DFT results

Calculations on Na7VO6 (space group P213) with r2SCAN yield a formation energy of -1.90 eV/atom. With r2SCAN+rVV10, we obtain for SrCaThTe4 (space group P2/m) a shear modulus of 18 GPa and a Young's modulus of 44 GPa. With r2SCAN+rVV10, we obtain for PbTiO4 (space group Pca21) a net magnetic moment of 0.00 μB/atom. With r2SCAN, we obtain for corundum-type iridium(III) oxide (non-spin-polarized) a density of 13.06 g/cm³ and a cohesive energy of 5.03 eV/atom.